[RPBE] diffusion of the pair of substitutional Cl and a vacancy on Co sites along the coincidence interface of Si-terminated CoSi2(111) with β-Si3N4(0001), matched at 4:1 surface cells, rotated by 0°, Si3N4 strained by -1.2% and -1.2% (remark: the same calculation in r2SCAN missed its lab check; an idealized interface; a path might leave an antisite behind; depends on the coverage, as the cell is narrow): migration barrier along the easiest direction, referenced to bulk = 0.22 eV, migration barrier in the easiest direction minus the bulk's, plus the segregation energy = -1.02 eV
[RPBE] diffusion of the pair of substitutional Al and a vacancy on Ta sites along the (11-22) twin boundary in WC-type TaN (remark: not checked against measurements; not relaxed in its magnetic state): migration barrier along the easiest direction, referenced to bulk = -0.65 eV, migration barrier in the easiest direction minus the bulk's, plus the segregation energy = -3.35 eV
[RPBE+D4] diffusion of the Co vacancy along the coincidence interface of B20 CoSi(001) with two sheets of graphene, matched at 4:15 surface cells, rotated by 15°, graphene strained by 0.8% and -3% (remark: the same calculation in r2SCAN missed its lab check; an idealized interface; not relaxed in its magnetic state; its electronic state is unsure; its dispersion energy is unsure; the saddle's electronic state is unsure; the interface was relaxed in a higher electronic state): migration barrier along the easiest direction, referenced to bulk = -1.37 eV, migration barrier in the easiest direction minus the bulk's, plus the segregation energy = -2.05 eV